compound & symmetry & case & experiment & theory & remark & result \\
\hline
SrPt3Ga4 & P4/mmm & - & - & HSE06 hybrid DFT & - & lowest optical phonon at the zone centre (negative if imaginary) 57.63 cm⁻¹ \\
rhombohedral Mo3N2 & R-3c, rhombohedral & - & - & DFT-LDA & doubtful: it includes the strain energy of another functional's geometry & formation energy -0.62 eV/atom \\
Mg3GeO & Pm-3m & - & - & RPA@r2SCAN & - & formation energy -1.24 eV/atom \\
YZn2Ga2 & Fmmm & - & - & OFR2 & - & density of states within about 0.4 eV of the Fermi level 0.246 states/eV per atom \\
α-cristobalite silica & - & +1% biaxial strain parallel to (001) & - & non-SCC DFTB (tight binding) & - & energy relative to the unstrained cell 0.591 meV/atom; mean in-plane stress, positive in tension 0.690 GPa \\
monoclinic Ca3Mg3N4 & C2, monoclinic & - & - & r2SCAN meta-GGA & - & mean distance from Ca to its 4 nearest neighbours 2.376 Å; mean distance from Mg to its 4 nearest neighbours 2.289 Å \\
monoclinic Rb3NaAuICl2 & Pm, monoclinic & [100], [010] shear strain component = +2.25% & - & HSE06 hybrid DFT & without LO-TO splitting & highest zone-center phonon 142 cm-1 \\
tetragonal BaPtPb3 & I4mm, tetragonal & - & - & MACE-MPA-0 (machine-learned potential) & without LO-TO splitting & highest zone-center phonon 126 cm-1 \\
rhombohedral Y6BiO12 & R-3, rhombohedral & -4.5% biaxial strain parallel to (11-20) & - & HSE06 hybrid DFT & - & volume 13.2 Å³/atom \\
rhombohedral Cd3HgSTe3 & R3m, rhombohedral & - & - & r2SCAN meta-GGA & - & formation energy -0.50 eV/atom \\
Fe2Pd4CuPt & Cmmm & at 4 GPa & - & DFT (PBEsol) & without LO-TO splitting & highest zone-center phonon 260 cm-1 \\
monoclinic PbCO2Cl & C2/m, monoclinic & -2% biaxial strain parallel to (010) & - & DFT (PBEsol) & without LO-TO splitting & highest zone-center phonon 1627 cm-1 \\
triclinic AgZn3InSe5 & P1, triclinic & - & - & MACE-MPA-0 (machine-learned potential) & - & bulk modulus 50 GPa \\
Cu3Pt & Pmm2 & - & - & DFT (PBEsol) & - & density of states within about 0.2 eV of the Fermi level 0.339 states/eV per atom; mean Fermi velocity 6.262 10⁵ m/s; Drude plasma energy (mean over directions) 5.954 eV; resistivity times mean free path, ρλ (mean over directions) 10.38 10⁻¹⁶ Ω m² \\
tetragonal TiNbMoZn & P4mm, tetragonal & - & - & PET-OMat-S (machine-learned potential) & - & elastic constant C44 38.65 GPa; Poisson's ratio (Hill average) 0.340; longitudinal speed of sound in a polycrystal 5.221 km/s; transverse speed of sound in a polycrystal 2.569 km/s; elastic Debye temperature 338.6 K \\
orthorhombic Mg2ZnO3 & Cmc21, orthorhombic & - & - & PET-OMAD-S (machine-learned potential) & - & volume 11.9 Å³/atom \\
trigonal BaZnBiH & P3m1, trigonal & - & - & r2SCAN meta-GGA & - & hole mass (harmonic mean over directions) 0.103 m_e \\
tetragonal Ag2ZnPbS4 & I-4, tetragonal & under biaxial strain of -1.5% in the (001) plane, other dimensions fixed & - & PET-OMat-S (machine-learned potential) & without LO-TO splitting & highest zone-center phonon 290 cm-1 \\
trigonal Cd2Mn2SeTe3 & P3m1, trigonal & - & - & DFT-LDA & not the ground state & largest spin moment on one atom 4.205 μB \\
tetragonal Ag2CuPbTe4 & I-42m, tetragonal & - & - & HSE06 hybrid DFT & - & volume 31.7 Å³/atom \\
orthorhombic Sn3ZnO4 & Amm2, orthorhombic & - & - & r2SCAN+rVV10 & - & formation energy -1.37 eV/atom \\
hexagonal Ta2W3N5 & P-6m2, hexagonal & - & - & optPBE-vdW & - & volume 10.7 Å³/atom \\
Li2BaCaAs2 & P-3m1 & on the lattice of Li2BaCaP2 & - & PBE0 & without LO-TO splitting & highest zone-center phonon 433 cm-1 \\
orthorhombic SnZn4Se5 & Imm2, orthorhombic & under biaxial strain of +1% in the (001) plane, other dimensions fixed & - & DD-RSH-CAM & - & calculated band gap 1.67 eV \\
rock salt cadmium sulphide & - & +2% biaxial strain parallel to (001) & - & PET-OMat-S (machine-learned potential) & - & energy relative to the unstrained cell 5.759 meV/atom; mean in-plane stress, positive in tension 2.168 GPa \\
tetragonal HfTi3Cu2 & P4mm, tetragonal & - & - & r2SCAN meta-GGA & - & resistivity times mean free path, ρλ (along c) 35.64 10⁻¹⁶ Ω m² \\
tetragonal LiZn2AlSe4 & I-42m, tetragonal & - & - & optB88-vdW & - & electron effective mass 0.16 m_e \\
AgAuI2 & P63/mmc & on the lattice of KAuI2 & - & optB86b-vdW & - & calculated smallest direct gap 1.202 eV \\
Li2PbF6 & P-31m & - & - & DFT-LDA & - & elastic constant C13 57.50 GPa; elastic constant C33 113.8 GPa; elastic constant C44 52.38 GPa; Poisson's ratio (Hill average) 0.282; longitudinal speed of sound in a polycrystal 4.584 km/s; transverse speed of sound in a polycrystal 2.526 km/s \\
molybdenum (Mo) & - & -1.6% biaxial strain parallel to (110) & Mo (bcc, Im-3m): electron–phonon coupling constant 0.41 (by McMillan's formula, Coulomb pseudopotential taken as 0.13) & DFT (PBEsol) & - & electron-phonon coupling constant λ 0.423; electrons' mean free path at 300 K 13.08 nm \\
tetragonal Ir2CdAl & P4/mmm, tetragonal & constrained to the Ir2ZnAl lattice & - & WC & doubtful & mean Fermi velocity 7.900 10⁵ m/s \\
trigonal BaLuO6Br & P312, trigonal & constrained to the BaLuO6I lattice & - & DFT (PBEsol) & doubtful & static dielectric constant 14.4 \\